DFT results

AgZnAu$_4$Cd$_2$Ba$_2$ in C222 was studied in hybrid DFT (HSE06) (remark: doubtful), where its energy of mixing ΔE$_{mix}$ (reference states: BaCdAu$_2$Ag and BaCdAu$_2$Zn, both in space group I-4m2) equals -13.18 meV per atom.